compound & symmetry & system & method & result \\
\hline
VLiF$_4$ & P2$_1$/c, no. 14 & - & PBE+U & largest on-site spin moment 1.910 μB \\
NbCrS$_2$O$_{10}$ & P4, no. 75 & - & DFT-PBE & largest on-site spin moment 2.427 μB \\
Heusler MnCo$_2$Sb & - & - & DFT-PBEsol & largest on-site spin moment 3.410 μB; Poisson's ratio ν$_H$ in the Hill approximation 0.315; longitudinal sound velocity v$_l$ (polycrystalline) 5.465 km s⁻¹; transverse sound velocity v$_t$ of the polycrystalline aggregate 2.843 km s⁻¹; Debye temperature derived from elastic moduli 402.4 K \\
MnZnS2 & Cm & -2% biaxial strain in the (010) plane & hybrid DFT (HSE06) & largest on-site spin moment 4.329 μB \\
WFe$_2$Pb$_3$O$_9$ & P$\bar{3}$m1, no. 164 & - & PBE+U & largest on-site spin moment 4.250 μB \\
BaSrNiWO6 & F-43m & - & DFT (r2SCAN) & largest on-site spin moment 1.696 μB \\
ilmenite-type SnMnO$_3$ & - & +3% (0001) biaxial strain, out-of-plane dimension fixed & LDA+U & largest on-site spin moment 4.624 μB \\
CuV3O7 & R-3 & - & DFT (r2SCAN) & largest on-site spin moment 0.860 μB \\